At the transition-state theory on ωB97M-V//r2SCAN+rVV10 level, the reaction [C5H7O2]* + MoO2Cl2 → Cl* + [C5H7O2]MoO2Cl* at a full inhibitor layer of acetylacetone (enol) (bound by Hacac → C5H7O2* + H*; 0.7 per nm²) on a-SiO₂ (4.1 OH/nm²) (surface cell area 1.45 nm², p = 10 Pa) (remark: not checked against measurements; one patch of a glass that a learned potential made; the product can fall back, so it assumes a further step that takes 1 s; the slab has a lower form; with estimated vibrations) shows a log10 of the net rate per site in s⁻¹, ignoring competing reactions (250 °C) of -19.0, a log10 of the net rate per site in s⁻¹, ignoring competing reactions (400 °C) of -17.8 and a log10 of the net rate per site in s⁻¹, ignoring competing reactions (550 °C) of -17.0.

At the optB88-vdW//r2SCAN+rVV10 level, (2,4-dimethylpentadienyl)(ethylcyclopentadienyl)ruthenium adsorbed on a full inhibitor layer of aniline (bound by aniline → C6H6N* + ½ H2; 1.9 per nm²), less one molecule per cell, on clean (0001) surface of ruthenium (1.57 nm² surface unit cell) (remark: not checked against measurements) shows a molecular adsorption energy (negative if bound) of -1.13 eV.

According to r2SCAN+rVV10, an O atom (in ClMoO2; bonded to Mo) of reacted MoO2Cl2 (split into ClMoO2 (on Hf and O) and Cl (on Hf)) on bare monoclinic HfO2(001) (coverage 0.95 per nm²) (remark: the surface is metastable, as it has a lower form; other products may be lower) has a bond length O-Mo of 1.67 Å and a height above the adsorbate-free surface's top heavy atom of 2.8 Å.

At the HSE06-D3(BJ)//r2SCAN+rVV10 level, the reaction OH* + N2H4 → NHNH2* + H2O (surface group's replacement) on a-InGaZnO₄ (6.9 OH/nm²) (1.16 nm² surface cell) (remark: one patch of a glass that a learned potential made) shows a lowest unoccupied level of the slab (after the step, with any gaseous product gone, relative to vacuum) of -3.01 eV.